RhSi in Pnma, 0.2 at.% excess Rh | r²SCAN + dilute-defect thermodynamics (remark: this method missed its lab check on diffusion in compounds; a lower path may exist) | apparent activation energy for a-axis diffusion by the Rh vacancy mechanism at 300 °C, vacancy formation plus migration: 6.43 eV | apparent a-axis diffusion activation energy at 300 °C, Rh antisite–vacancy complex mechanism, formation plus migration: 1.54 eV | apparent a-axis diffusion activation energy at 300 °C, Si antisite–vacancy complex mechanism, formation plus migration: 12.25 eV | Q_eff for a-axis diffusion via divacancies at 300 °C, E_f + E_m: 4.99 eV | apparent activation energy of a-axis diffusion by the Rh interstitial mechanism at 300 °C, including defect formation and migration: 3.69 eV | apparent activation energy of a-axis diffusion by the Si interstitial mechanism at 300 °C, including defect formation and migration: 5.98 eV
Rh2Si in Pnma, Rh excess of 0.2 at.% | PBEsol + dilute-defect thermodynamics (remark: the same calculation in r2SCAN missed its lab check on diffusion in compounds) | c-axis effective activation energy for diffusion mediated by Rh vacancies at 300 °C, E_f + E_m: 3.74 eV | apparent c-axis diffusion activation energy at 300 °C, Si antisite–vacancy complex mechanism, formation plus migration: 7.25 eV | E_a,eff for Rh_i-mediated diffusion along [001] at 300 °C (formation + migration): 4.39 eV | E_a,eff for Si_i-mediated diffusion along [001] at 300 °C (formation + migration): 6.05 eV